Simulation summary

compound & space group & method & volume per atom [Å^3/atom] \\
\hline
Ag2 Ba1 Ca1 F2 Te2 & P4mm & r2SCAN & 23.0 \\
In4HgTe3 & Fmmm & PBEsol & 28.9 \\